Crystal	Symmetry	System	Theory	D(E) averaged from about 0.2 eV below to about 0.2 eV above EF [states/eV per atom]	avg. Fermi velocity vF [10⁵ m/s]
HfCu3	Pm-3m	on the lattice of VCu3	PBEsol	1.038	3.113